Calculated properties

Q: What does r²SCAN give for orthorhombic SrCu2S2 (space group Pnma, no. 62)?
A: The formation energy per atom is -1.11 eV per atom.

Task: estimate the r²SCAN result for tetragonal La2ScIr4Sb3 (space group P-4m2, no. 115).
Answer: formation energy per atom -0.87 eV per atom